Simulation summary

formula  symmetry  case  theory  remark  result  experimental value
BiZn3O3F5  P2/m  -  r²SCAN+rVV10  -  enthalpy of formation -2.0 eV/atom  -
tetragonal CuHg2AlTe4  I-4, no. 82  -  r²SCAN+rVV10  -  shear modulus of elasticity 19 GPa; modulus of elasticity 51 GPa  -
triclinic Ni4Pt7 (112)  P-1, no. 2  -  r2SCAN  -  H2O adsorption energy (r2SCAN) -0.67 eV; NH3 adsorption energy (r2SCAN) -1.09 eV; r²SCAN relative adsorption energy ΔΔE_ads(H2O − NH3) 0.42 eV  -
trigonal Ti2TaSn2C2  P-3m1, no. 164  -  r2SCAN  -  magnetic moment per atom 0.0 μ_B/atom  -
tetragonal VNi12CuZn2 (111)  I4/mmm, no. 139  -  r2SCAN  -  surface energy 2.1 J m⁻²  -
SmPt3Ge  P4/nmm  (101) surface  r2SCAN  -  work function φ 4.3 eV  -
tetragonal Zr2OsIrSb2 (100)  P-4m2, no. 115  -  r2SCAN  -  surface energy 1.6 J m⁻²  -
Na2Ti2As2O  I4/mmm  -  r2SCAN  -  shear modulus of elasticity 41 GPa; modulus of elasticity 102 GPa  -
monoclinic Li2Cr2O7  P21/c, no. 14  -  r²SCAN+rVV10  -  B0 47 GPa  -
rhombohedral Mg4Zn2As2Te3 (11-20)  R-3m, no. 166  -  r²SCAN+rVV10  -  surface energy 0.7 J m⁻²  -
tetragonal Li3Cd28VSe32  P-42m, no. 111  -  HSE06  -  calculated band gap Eg 1.2 eV  -
D024 TiPd3 (20-21)  P63/mmc, no. 194  -  r2SCAN  -  surface energy 2.0 J m⁻²  -
GaOF  P-3  -  r²SCAN+rVV10  -  magnetic moment per atom 0.0 μ_B/atom  -
monoclinic AgZnGaTe3  Cm, no. 8  -  r²SCAN+rVV10  -  ρ 5.87 g/cm3; energy above the convex hull of competing phases 17 meV/atom; cohesive energy Ec 2.93 eV/atom  -
Pd2ZnSi  P21  (001) surface  r2SCAN  -  surface energy 1.3 J m⁻²  -
orthorhombic TaPd4PtAu2Bi  Amm2, no. 38  -  PBEsol  -  enthalpy of formation -0.3 eV/atom  -
orthorhombic ZrTa2N4 (131)  Cmcm, no. 63  -  r2SCAN  -  surface energy 1.8 J m⁻²  -
triclinic LiCa2IBr2ClF (001)  P-1, no. 2  -  r²SCAN+rVV10  -  surface energy 0.1 J m⁻²  -
GaZr2SbSe2  P-4m2  -  r2SCAN  -  mean atomic volume 21 Å^3/atom  -
orthorhombic BaAg2SiSe4  Ama2, no. 40  -  HSE06  -  calculated lowest direct bandgap 2.59 eV  -
cubic MnFe6Si (211)  Pm-3, no. 200  -  RPBE  on (211), next to Fe and Mn  DFT-RPBE N2 dissociation barrier starting from the gas-phase molecule 0.41 eV; RPBE activation energy for N2* dissociation 0.64 eV; DFT-RPBE transition state energy for dissociative chemisorption of N2 0.41 eV; E_ads(dissociated N2, adjacent fragments, RPBE) -0.96 eV  -
CrB-type VB  -  -  r2SCAN  -  enthalpy of formation -0.9 eV/atom  formation enthalpy = -138.49 kJ/mol (298 K)
tetragonal MgGeV2O8 (210)  P-4, no. 81  -  r2SCAN  may be polar  surface energy 0.7 J m⁻²  -
KW3Te3  P63/m  (32-50) surface  r²SCAN+rVV10  -  work function φ 3.5 eV  -